Compound; Symmetry; Method; Bulk modulus [GPa]
Hg3S2Se; R3m; PET-OMat-S (machine-learned potential); 45
VCu; P4/mmm; r²SCAN; 180
Ta2W3Ru4; P-3m1, trigonal; PET-OMat-S (machine-learned potential); 240
Sc2Pd4ZnIn; C2, monoclinic; PET-OMAD-S (machine-learned potential); 128